Calculated properties

Within DD-PBE0 on HSE06 geometries, F on O's site next to N on O's site in cubic Y2O3 in Ia-3 (charge +1, spin 1/2, about C1 symmetry, nucleus: O with 4 Y at 2.26 to 2.30 Å, 2.95 Å from the atom with the most spin) is found to have an isotropic ¹⁷O hyperfine coupling a of -4.42 MHz, an axial ¹⁷O hyperfine coupling b (A∥ = a + 2b) of -3.62 MHz, a quadrupole coupling eQVzz/h of ¹⁷O of -0.64 MHz and a net spin on the atom (in its Voronoi cell) of 0.020 electrons.